DFT results

DFT (r2SCAN) predicts that Mn2Cu3LiF12 (space group Cmmm) has a net magnetic moment of 0.3 μB/atom.
DFT (r2SCAN) predicts that Mn2In2Cs2O7 (space group P-31m) has a net magnetic moment of 0.6 μB/atom.